Q: What does PBEsol give for Cd₂SSe (space group P3m1)?
A: The calculated band gap is 0.50 eV.